First-principles data

orthorhombic YTi2Pt2In3 (space group Amm2, orthorhombic)
functional: DFT-r2SCAN
CIELAB lightness: 81
CIE 1976 a* coordinate: -2
CIELAB b*: 4
CIELAB chroma C*: 4

tetragonal MgNiRh2B (space group P4/mmm, tetragonal)
functional: DFT-r2SCAN
CIELAB lightness: 82
CIE 1976 a* coordinate: -1
CIELAB b*: -1
CIELAB chroma C*: 1

tetragonal YSc2Pd2 (space group P4/mbm, tetragonal)
functional: DFT-r2SCAN
CIELAB lightness: 76
CIE 1976 a* coordinate: -1
CIELAB b*: 10
CIELAB chroma C*: 10

CsCl-type ScZn
functional: DFT-r2SCAN
CIELAB lightness: 75
CIE 1976 a* coordinate: 0.00
CIELAB b*: 3
CIELAB chroma C*: 3

orthorhombic Ca3MgPt3 (space group Cmcm, orthorhombic)
functional: DFT-r2SCAN
CIELAB lightness: 73
CIE 1976 a* coordinate: 6
CIELAB b*: 11
CIELAB chroma C*: 12

monoclinic SrCaN (space group P21/m, monoclinic)
functional: r²SCAN+rVV10
CIELAB lightness: 52
CIE 1976 a* coordinate: 3
CIELAB b*: -6
CIELAB chroma C*: 7

monoclinic YMg11Ni (space group C2/m, monoclinic)
functional: DFT-r2SCAN
CIELAB lightness: 88
CIE 1976 a* coordinate: 0.00
CIELAB b*: -2
CIELAB chroma C*: 2

orthorhombic Ni5AuAl6 (space group Cmmm, orthorhombic)
functional: DFT-r2SCAN
CIELAB lightness: 73
CIE 1976 a* coordinate: -6
CIELAB b*: -9
CIELAB chroma C*: 11

monoclinic HfSnSe4 (space group C2/m, monoclinic)
functional: r²SCAN+rVV10
CIELAB lightness: 63
CIE 1976 a* coordinate: -1
CIELAB b*: 7
CIELAB chroma C*: 7

BaPt2GaSn (space group P4/nmm)
functional: DFT-r2SCAN
CIELAB lightness: 80
CIE 1976 a* coordinate: -1
CIELAB b*: 13
CIELAB chroma C*: 13

orthorhombic RhPd3As2 (space group Ibam, orthorhombic)
functional: DFT-r2SCAN
CIELAB lightness: 75
CIE 1976 a* coordinate: 1
CIELAB b*: 2
CIELAB chroma C*: 2

tetragonal ordered Ca4As2.5P0.5 (space group I-4, tetragonal)
functional: r²SCAN+rVV10
CIELAB lightness: 53
CIE 1976 a* coordinate: -2
CIELAB b*: -19
CIELAB chroma C*: 19

tetragonal ZrGeAs (space group P4/nmm, tetragonal)
functional: DFT-r2SCAN
CIELAB lightness: 75
CIE 1976 a* coordinate: -4
CIELAB b*: 1
CIELAB chroma C*: 4

orthorhombic Mg5HfAu6 (space group Immm, orthorhombic)
functional: DFT-r2SCAN
CIELAB lightness: 90
CIE 1976 a* coordinate: -2
CIELAB b*: 4
CIELAB chroma C*: 4

tetragonal SrCu6Sn2 (space group P4/mmm, tetragonal)
functional: DFT-r2SCAN
CIELAB lightness: 83
CIE 1976 a* coordinate: -3
CIELAB b*: 7
CIELAB chroma C*: 8

tetragonal Sc4SiSe3 (space group I4/mmm, tetragonal)
functional: DFT-r2SCAN
CIELAB lightness: 65
CIE 1976 a* coordinate: -1
CIELAB b*: 0.00
CIELAB chroma C*: 1

tetragonal TaNbVRu (space group P4mm, tetragonal)
functional: DFT-r2SCAN
CIELAB lightness: 78
CIE 1976 a* coordinate: 3
CIELAB b*: 0.00
CIELAB chroma C*: 3

tetragonal RbCdIn6 (space group P4/mmm, tetragonal)
functional: DFT-r2SCAN
CIELAB lightness: 85
CIE 1976 a* coordinate: 1
CIELAB b*: 1
CIELAB chroma C*: 2

tetragonal TiNb2Zn (space group P4/mmm, tetragonal)
functional: DFT-r2SCAN
CIELAB lightness: 81
CIE 1976 a* coordinate: 0.00
CIELAB b*: 1
CIELAB chroma C*: 1

BaAuAl2Si (space group I4mm)
functional: DFT-r2SCAN
CIELAB lightness: 78
CIE 1976 a* coordinate: -4
CIELAB b*: -1
CIELAB chroma C*: 4

monoclinic Ba2Zn4Ga (space group P21/m, monoclinic)
functional: DFT-r2SCAN
CIELAB lightness: 78
CIE 1976 a* coordinate: 2
CIELAB b*: 1
CIELAB chroma C*: 2

orthorhombic Rh4ZnB3 (space group Pmmm, orthorhombic)
functional: DFT-r2SCAN
CIELAB lightness: 73
CIE 1976 a* coordinate: 1
CIELAB b*: 4
CIELAB chroma C*: 4

orthorhombic La7Co2In3 (space group Cmmm, orthorhombic)
functional: DFT-r2SCAN
CIELAB lightness: 78
CIE 1976 a* coordinate: 0.00
CIELAB b*: 0.00
CIELAB chroma C*: 0.00

tetragonal La2Pd5Zn2 (space group P4/mmm, tetragonal)
functional: DFT-r2SCAN
CIELAB lightness: 73
CIE 1976 a* coordinate: 3
CIELAB b*: -4
CIELAB chroma C*: 5